DFT results

Q: What does r2SCAN give for the 13 non-hydroxyl O atoms (those within 4 Å of the defect) at interstitial H (charge -1; as a hydroxyl; nearest metals Ga at 2.4 Å, Ga at 2.5 Å, Ga at 2.7 Å, In at 2.8 Å and Ga at 2.9 Å) in a-InGaZnO4 (remark: not checked against measurements; a learned potential made the glass; it may ionize in a larger cell; metals trap two of the electrons, and in HSE06 such forms are almost never as stable as charge +1; without the cell's charged background, about 0.2 eV higher per unit of positive charge)?
A: The mean O 1s ΔBE (initial state, same atoms, defective minus defect-free) is 0.02 eV.